First-principles data

When Cr_Pt at the (111) CTB in cubic platinum (Pt) (Fm-3m) is calculated with r²SCAN, the μ(Cr) at the nearest site to the fault plane is 3.00 μB and the magnetic moment of the chromium atom at a site remote from the fault plane is 2.94 μB.
We ran optB86b-vdW on r²SCAN geometries on Cr on Ti's site in Ti2AlN (P63/mmc) and found that its atomic magnetic moment of chromium is 1.22 μB.
When vacancy-assisted Cr migration in tetragonal titanium trialuminide (TiAl3) (I4/mmm) (starting from Cr on Al's site and a vacancy of Al, whose lowest pair has Cr moved to Ti's site) is calculated with RPBE on r²SCAN geometries, the Cr magnetic moment at the saddle point is 2.76 μB.
We ran PBEsol on r²SCAN geometries on Cr migration by the vacancy mechanism in Ni2Si (Pnma) (on Ni's site, paired with a vacancy of Ni, axes b < a < c) and found that its Cr magnetic moment at the saddle point is 1.29 μB.